DFT results

Cd3HgS2Se2 (space group R3m, no. 160); PBEsol; bulk modulus: 56 GPa